Task: estimate the MACE-MPA-0 (machine-learned potential) result for InTaSe4 [P2/m] (remark: doubtful: it includes the strain energy of another functional's geometry).
Answer: formation energy per atom -0.54 eV/atom

Task: estimate the revTPSS result for TaGe [P63/mmc] (remark: doubtful: it includes the strain energy of another functional's geometry).
Answer: formation energy per atom 0.46 eV/atom

Q: What does DFT-PBEsol give for Na4LiF5 [I4/mmm]?
A: The formation energy per atom is -2.86 eV/atom.

Q: What does RPBE give for HfTiVN3 [C2/c] (remark: doubtful: it includes the strain energy of another functional's geometry)?
A: The formation energy per atom is -1.48 eV/atom.

Q: What does PBE+U give for huntite-type GdAl3B4O12?
A: The formation energy per atom is -3.24 eV/atom.

Q: What does DFT-PBEsol give for Zn4WO7 [F-43m] (remark: doubtful: it includes the strain energy of another functional's geometry)?
A: The formation energy per atom is -1.62 eV/atom.

Task: estimate the DFT-PBE result for RuCoAs [Pnma].
Answer: formation energy per atom -0.01 eV/atom

Task: estimate the RPBE result for ordered Sn0.3Ge0.1Si0.6 [R3m] (remark: doubtful: it includes the strain energy of another functional's geometry).
Answer: formation energy per atom 0.17 eV/atom

Task: estimate the DFT-PBEsol result for Zr3Cu4Si2 [P-62m].
Answer: formation energy per atom -0.58 eV/atom

Task: estimate the SevenNet-l3i5 (machine-learned potential) result for MgSb2TiS6 [R3].
Answer: formation energy per atom -0.76 eV/atom

Task: estimate the DFT-PBEsol result for Ca2MgH4Sb2O10 [P-1].
Answer: formation energy per atom -1.87 eV/atom

Task: estimate the PET-OMAD-S+D3(BJ) (machine-learned potential) result for stannite Cu2CdSnSe4 [I-42m].
Answer: formation energy per atom -0.27 eV/atom

Q: What does SevenNet-0+D3(BJ) (machine-learned potential) give for Ge3CO8 [C2]?
A: The formation energy per atom is -1.50 eV/atom.

Task: estimate the AM05 result for Mg2SnGeO6 [R3].
Answer: formation energy per atom -2.05 eV/atom

Q: What does DFT-PBE give for scandium monotelluride [P63mc]?
A: The formation energy per atom is -0.72 eV/atom.

Task: estimate the PET-OMat-S (machine-learned potential) result for bismuth antimonide [F-43m].
Answer: formation energy per atom 0.26 eV/atom

Q: What does PET-MAD-S 1.6 (machine-learned potential) give for ordered Ta0.5Nb0.5C [R-3m]?
A: The formation energy per atom is -0.72 eV/atom.

Q: What does rev-vdW-DF2 give for Sn4C3Ge [P3m1]?
A: The formation energy per atom is 0.75 eV/atom.

Q: What does DFT-PBE give for ordered W0.25Mo0.75S2 [Pmm2] (remark: doubtful: it includes the strain energy of another functional's geometry)?
A: The formation energy per atom is -0.90 eV/atom.

Task: estimate the DFT (LDA) result for In4Ga3BN8 [Pm] (remark: doubtful: it includes the strain energy of another functional's geometry).
Answer: formation energy per atom -0.32 eV/atom

Task: estimate the DFT-PBE result for La2PbHfO6 [R-3].
Answer: formation energy per atom -2.88 eV/atom

Q: What does DFT-r2SCAN give for W4S3Se4Te [P3m1] (remark: doubtful: it includes the strain energy of another functional's geometry)?
A: The formation energy per atom is -0.62 eV/atom.

Q: What does DFT-PBEsol give for ErCoCuB2 [I-4m2]?
A: The formation energy per atom is -0.27 eV/atom.

Q: What does PET-OMat-S (machine-learned potential) give for MnSnS2 [C2/m]?
A: The formation energy per atom is -0.44 eV/atom.

Q: What does PET-OMat-S (machine-learned potential) give for TaMoN2 [P-6m2]?
A: The formation energy per atom is -0.77 eV/atom.

Q: What does DFT-PBEsol give for Sr2TiNbO6 [P4/mmm] (remark: doubtful: it includes the strain energy of another functional's geometry)?
A: The formation energy per atom is -3.22 eV/atom.

Q: What does DFT-PBEsol give for BaLaNi2O6 [P4/mmm] (remark: doubtful: it includes the strain energy of another functional's geometry)?
A: The formation energy per atom is -1.94 eV/atom.

Q: What does DFT-r2SCAN give for CrTi2VC4 [C2/m]?
A: The formation energy per atom is -0.61 eV/atom.

Task: estimate the DFT-r2SCAN result for bismuth(III) oxide [P-4b2].
Answer: formation energy per atom -1.05 eV/atom
In experiments on Bi2O3 (P21/c), the formation enthalpy is -137.1 kcal/mol, or -1.189 eV/atom (291 K).

Task: estimate the DFT (LDA) result for WVS4 [P-6m2] (remark: doubtful: it includes the strain energy of another functional's geometry).
Answer: formation energy per atom -1.05 eV/atom

Q: What does DFT-r2SCAN give for a 2D sheet of Sn2S2SeTe (remark: doubtful: it includes the strain energy of another functional's geometry)?
A: The formation energy per atom is -0.32 eV/atom.

Task: estimate the DFT (LDA) result for ScIn3C3 [P-6m2].
Answer: formation energy per atom 0.99 eV/atom